First-principles data

At the PBEsol level, a single Co adatom on Ta(110) with 0.25 ML Ti substituted into the top layer (remark: functionals disagree on its spin; the added element's arrangement is assumed) shows a place-exchange energy with a surface atom of -0.545 eV.

At the r2SCAN+rVV10 level, a single Cu adatom on Al(111) with 0.25 ML Bi substituted into the top layer (remark: the adatom is metastable, as it's lower once it enters or rearranges the surface; the adatom is partly embedded, or the surface buckles under it; the added element's arrangement is assumed) shows a place-exchange energy with a surface atom of -0.108 eV.

According to r2SCAN+rVV10, Na/Cu(110) (single adatom) has a place-exchange energy with a surface atom of 0.704 eV.

At the r2SCAN+rVV10 level, Re/Rh(100) (single adatom) (remark: the adatom is metastable, as it's lower once it enters or rearranges the surface; the program warned about an electronic state) shows a place-exchange energy with a surface atom of -0.930 eV.

At the r2SCAN+rVV10 level, Al/Ag(110) (single adatom) shows a place-exchange energy with a surface atom of -0.148 eV.

At the PBEsol level, Mg/Pd(100) (single adatom) shows a place-exchange energy with a surface atom of 0.175 eV.